First-principles data

optB88-vdW predicts that I substituting for S in Hf2SSeTe2 (P3m1) (1 in 4) (remark: doubtful: it includes the strain energy of another functional's geometry) has a substitution energy of 0.63 eV.

PET-OMAD-S (machine-learned potential) predicts that orthorhombic Ta₂WSi₆ (C222) has a shear modulus (Hill average) of 128.7 GPa and a Young's modulus (Hill average) of 314.9 GPa.

PBE predicts that a sheet of HfZr3Se4Te4 (remark: doubtful: the cell and its end members may not have kept one structure) has an energy of mixing from HfSeTe and ZrSeTe as such sheets of -0.339 meV/atom.

PBE gives a thin film exposing the (001) face of ZrNi (approximately 8 Å thick, with Al on the outermost Ni sites) a density of states within about 0.2 eV of the Fermi level of 0.975 states/eV per atom.

PBEsol gives a (001)-oriented surface of tetragonal ZrNb₂CN₂ (I4/mmm) (thickness t = 20.0 Å) a work function of 3.02 eV.

PBE gives P substituting for Se in Cu3SSe2 (Cmcm) (1 in 12) a density of states within about 0.4 eV of the Fermi level of 0.376 states/eV per atom.

HSE06 gives the (001) surface of B20 RhSi (P213) (4.7 Å film) a computed band gap of 0.00 eV.

PBEsol gives a (010)-oriented surface of orthorhombic ordered W₀.₅Mo₀.₅O₂ (Cmmm) (thickness t = 14.0 Å) a mean distance to the nearest neighbour of 1.943 Å, a distance between the film's outermost nuclei of 13.61 Å and a shortest distance between two atoms of 1.847 Å.

PW91 predicts that the (11-20) surface of RuIr (P-6m2) (5.4 Å film) (remark: doubtful: it includes the strain energy of another functional's geometry) has a surface energy of 3.46 J/m2.

PBEsol gives GaAl (R-3m) a lattice constant a of 2.866 Å, a lattice constant c of 14.32 Å, a density of 4.731 g/cm³, a mean distance to the nearest neighbour of 2.866 Å and a shortest distance between two atoms of 2.866 Å.

LDA gives a 2D form of rhombohedral GeBi₂Te₄ (R3̄m) (1-layer-thick film) a cleavage energy of 0.34 J/m2.

LDA predicts that a (100)-oriented surface of tetragonal NiCuAl (I4mm) (thickness t = 4.4 Å) (remark: doubtful: it includes the strain energy of another functional's geometry) has a surface energy of 2.35 J/m2.